First-principles data

Q: What does r2SCAN+rVV10//rev-vdW-DF2 give for CHC(O)CCHC_ads on iridium (100) (remark: the same calculation in rev-vdW-DF2 missed its lab check)?
A: The formation energy (against CH4(g), H2O(g) and H2(g)) is 5.53 eV.

Task: estimate the optB88-vdW//rev-vdW-DF2 result for H adatom on Ru(0001) precovered with 23.6 B atoms per nm² (in-plane cell area 1.02 nm²) (remark: the same calculation in rev-vdW-DF2 missed its lab check on clean surfaces; the layer has a lower arrangement that the search missed; the search may have missed a lower arrangement of the layer).
Answer: formation energy (against H2(g)) -0.56 eV and change in adsorption energy from the clean surface (positive if weaker) 0.00 eV

Task: estimate the RPBE//rev-vdW-DF2 result for CH₂C(CH₂)NH on Al/Cu-terminated η2-CuAl(001) (axis setting b < c < a) (remark: the same calculation in rev-vdW-DF2 missed its lab check).
Answer: formation energy (against CH4(g), NH3(g) and H2(g)) 2.85 eV

Q: What does r2SCAN+rVV10//rev-vdW-DF2 give for AlH(CH₃) on Al/Ni-terminated NiAl(110) with 1.2 iPr-amd nm⁻² preadsorbed (1.64 nm² cell, iPr-amd: N,N'-diisopropylacetamidinate) (remark: the same calculation in rev-vdW-DF2 missed its lab check on clean surfaces)?
A: The formation energy (against Al(s) and CH4(g)) is -0.73 eV.

Task: estimate the hybrid DFT (HSE06) result for an Al vacancy in the interfacial region of pseudomorphic Al₀.₅Ga₀.₅N on GaN(0001) (3.5 Å into the Al0.5Ga0.5N from interface 2, the N face, (000-1), of GaN against Al0.5Ga0.5N, at a site bonded to 4 N, Fermi level at the VBM of GaN, against fcc Al) (remark: one site in one model; a hybrid's energy for a metal is a doubtful reference; not checked against measurements).
Answer: formation energy (charge 0) 9.69 eV, formation energy (charge -1) 10.94 eV, formation energy (charge -2) 12.63 eV and formation energy (charge -3) 14.70 eV

Task: estimate the rev-vdW-DF2 result for cyclo[CCHCHCHCH] adsorbed on Si-terminated MnP-type RhSi(011) (axes b < a < c) precovered with 15.2 Si per nm² (in-plane cell area 1.58 nm²) (remark: this method missed its lab check on clean surfaces).
Answer: formation energy (against CH4(g) and H2(g)) 5.21 eV and change in adsorption energy from the clean surface (positive if weaker) -0.37 eV

Task: estimate the HISS result for F_O in amorphous Ga-Zn oxide (Ga:Zn = 1:1) (on a threefold O site with Ga neighbors at 1.85, 1.86 and 1.87 Å in the pristine host, Fermi energy at the conduction band edge, with respect to ½F₂ and ½O₂) (remark: a learned potential made the glass; not checked against measurements; one site in one model; the ion has left its site, so it's more like an interstitial near a neutral vacancy; includes a lasting rearrangement of the glass).
Answer: formation energy (charge -1) 0.27 eV

Task: estimate the HISS result for Cl_O in amorphous Ga-Zn oxide (Ga:Zn = 1:2) (on O site, pre-defect bond distances 1.85 Å to Ga and 2.01/2.01/2.10 Å to Zn, EC − EF = 0, w.r.t. ½Cl₂ and ½O₂) (remark: a learned potential made the glass; not checked against measurements; one site in one model; may include the glass's own relaxation; includes a lasting rearrangement of the glass).
Answer: formation energy (charge +1) 2.59 eV

Task: estimate the rev-vdW-DF2 result for Co(PF₃)₄ on Si-terminated CoSi₂(111) with 6.1 preadsorbed Si atoms per nm² (in-plane cell area 1.49 nm²) (remark: this method missed its lab check on clean surfaces; the surface itself rearranges).
Answer: formation energy (against Co(s), HF(g), PH3(g) and H2(g)) -8.92 eV and change in adsorption energy from the clean surface (positive if weaker) -1.28 eV

Task: estimate the r2SCAN+rVV10//rev-vdW-DF2 result for CH2 adsorbed on Rh(111) precovered with 3.0 PF3 per nm² (1.01 nm² cell) (remark: the same calculation in rev-vdW-DF2 missed its lab check on clean surfaces; the slab's lower magnetic state isn't used).
Answer: formation energy (against CH4(g) and H2(g)) 0.63 eV and change in adsorption energy from the clean surface (positive if weaker) 0.02 eV

Task: estimate the optB88-vdW//rev-vdW-DF2 result for NiCl on Si-terminated NiSi₂(111) with 15.6 preadsorbed Si atoms per nm² (in-plane cell area 1.15 nm²) (remark: the same calculation in rev-vdW-DF2 missed its lab check on clean surfaces; an adsorbed state may be short-lived).
Answer: formation energy (against Ni(s), HCl(g) and H2(g)) -0.99 eV and change in adsorption energy from the clean surface (positive if weaker) 0.37 eV

Task: estimate the r2SCAN+rVV10//rev-vdW-DF2 result for Zr(cyclo[C(CH2)CHCHCHCH]) adsorbed on Al-terminated D023-ZrAl3(110) (remark: the same calculation in rev-vdW-DF2 missed its lab check).
Answer: formation energy (against Zr(s), CH4(g) and H2(g)) 5.06 eV